We ran DFT (r2SCAN) on Mg2CrRh5B2 [P4/mbm] and found that its formation energy from the elements is -0.51 eV per atom.

When orthorhombic Mg2Al2O5 [Ima2, orthorhombic] is calculated with DFT (r2SCAN), the formation energy from the elements is -3.05 eV per atom.